DFT results

When Eu₂STe (space group P4/mmm) (+2% strain applied along the [100] axis) is calculated with PBEsol, the magnetization M is 3.48 μ_B/atom. When Ga₃Mn₂ (space group P3̄m1) ((0001) in-plane biaxial strain of -1.2%) is calculated with LDA, the magnetization M is 0.54 μ_B/atom. We ran LDA (VWN) on PtCoY₂ (space group P4/mmm) and found that its magnetization M is 0.10 μ_B/atom. When CoPt₂Mo (space group Cmcm) is calculated with r2SCAN, the magnetization M is 0.45 μ_B/atom. When RhCo3 (space group P-6m2) is calculated with PBEsol, the magnetization M is 1.38 μ_B/atom. We ran optB88-vdW on Sn₂Cr (space group P6₂22) ((0001) in-plane biaxial strain of +0.75%) and found that its magnetization M is 0.81 μ_B/atom. We ran HSE06 on CoPdAu2In (space group P3m1) (+2% uniaxial strain along [0001], other dimensions held) and found that its magnetization M is 0.00 μ_B/atom. We ran N12 on Ni₂RhCo₃ (space group P3m1) and found that its magnetization M is 1.08 μ_B/atom. When FeSi (space group P2₁/c) (+1.6% strain applied along the [100] axis) is calculated with PBEsol+SOC, the magnetization M is 0.40 μ_B/atom. In experiments on unstrained FeSi (phase not stated), the saturation moment per atom is 0.1 μB (5 K, disordered alloy, per Fe atom, magnetisation measurements). When NiSmSi (space group I4₁md) is calculated with PBEsol, the magnetization M is 1.87 μ_B/atom. We ran PBEsol on MoKRbCl₄Br₂ (space group C2) (under uniaxial strain of +2.4% in the [001] direction, other dimensions fixed) and found that its magnetization M is 0.22 μ_B/atom. We ran HLE16 on CrMgRbBr₆ (space group P312) and found that its magnetization M is 0.33 μ_B/atom. When IrNO₂F₆ (space group Cmmm) is calculated with LDA, the magnetization M is 0.20 μ_B/atom. When Ni3PtCu3 (space group R3m) is calculated with r2SCAN, the magnetization M is 0.24 μ_B/atom. When Heusler-type Mn₃Si ((001) in-plane biaxial strain of +1%) is calculated with MVS, the magnetization M is 1.78 μ_B/atom. We ran HSE06 on PbCo₂Nb (space group Fm3̄m) (cell parameters taken from NbCo₂Sn) and found that its magnetization M is 0.75 μ_B/atom.